Within r2SCAN+rVV10, Ca-terminated CaZrO3(010) with a V(110) overlayer (remark: this method failed a lab check: a work of adhesion's change between two substrates) is found to have an interface separation energy of 1.64 J m⁻², a metal–substrate work of adhesion Wa (not exceeding 2σ_metal) of 1.64 J m⁻² and a wetting angle θ of 116 degrees.